HSE03 predicts that ScPd5Al4 in #123 has a DOS near EF (about ±0.2 eV) of 0.356 states/eV per atom.

HSEsol gives δ-AuSn in #194 (biaxial ε∥ = +2%, (0001) plane) a DOS near EF (about ±0.2 eV) of 0.293 states/eV per atom and a mean carrier speed at the Fermi energy of 13.07 10⁵ m/s.